First-principles data

r2SCAN+U gives La2MgVO6 (R-3) a volume of 11.9 Å³/atom.

r2SCAN predicts that NiMnO(PO₄) (C2/c, No. 15) has a largest atomic moment of 3.32 μB, a magnetisation of 0.27 T and a lead of parallel spins over the best other order of -15 meV per magnetic atom.

PBE gives manganese tungsten oxide (Mn₄W₃O₁₃) (P4̄3m, No. 215) a density of 2.58 g/cm³, an energy above competing phases of 87 meV/atom and a cohesive energy of 5.89 eV/atom.

vdW-DF3-opt2 gives P₂Se₂S (Cm, No. 8) a density of 3.37 g/cm³ and an energy above competing phases of 46 meV/atom.

r2SCAN gives the Ba-Co-In compound BaCo₂In₉ (P6/mmm, No. 191) an energy of formation of -0.20 eV/atom.

r2SCAN predicts that MoAl₅BC₃ (P3m1, No. 156) has a shear modulus of 116 GPa and a Young's modulus of 286 GPa.

r2SCAN predicts that Sr2GeP4 (Fdd2) has a volume of 24.8 Å³/atom.

r2SCAN gives strontium copper tin selenide (Sr₂Cu₂SnSe₄) (R3̄m, No. 166) an energy of formation of -1.13 eV/atom.

r2SCAN gives Cs3Cu4O8 (P-1) a density of 4.61 g/cm³, an energy above competing phases of 46 meV/atom, a cohesive energy of 3.66 eV/atom and a states at Fermi level of 0.53 per eV per atom.

r2SCAN+U predicts that CuVF8 (C2/m) has a net moment of 0.00 μB/atom.

r2SCAN gives copper manganese oxide (Cu₃MnO₅) (P1̄, No. 2) a density of 5.92 g/cm³, an energy above competing phases of 161 meV/atom, a cohesive energy of 4.25 eV/atom and a states at Fermi level of 0.21 per eV per atom.

r2SCAN+rVV10 gives silver cadmium iodide (Ag₂CdI₄) (I4̄2m, No. 121) an energy of formation of -0.44 eV/atom.